| Formula | System | Theory | Remark | Solute binding energy relative to a substitutional site in bulk Mo, negative if bound [eV] |
|---|---|---|---|---|
| Ti at the Σ11 (332)[1-10] symmetric tilt grain boundary in bcc Mo | solute replacing Mo at 0.7 Å from the GB plane, coverage of 1 atom per 0.93 nm² | r2SCAN | this method missed its lab check | 0.59 |